Compound; Case; Theory; Remark; Distance from the attacked In to the leaving O [Å]; Distance from the attacked In to the molecule's S [Å]; Distance from the molecule's S to the transferred H [Å]; Distance from the leaving O to the transferred H [Å]
InGaZnO₄ with an amorphous structure; reaction In-O + H2S → In-SH + H-O of one molecule with one In-O bond, at one 2.19 Å bond picked as typical, with the attacked In bonded to 6 O, and the leaving O to 4 In at angles of 108°, 112° and 139° to the bond, with the molecule beside it, before it reacts; r2SCAN+rVV10; "a learned potential made the glass; other bonds change too"; 2.32; 2.68; 1.38; 4.04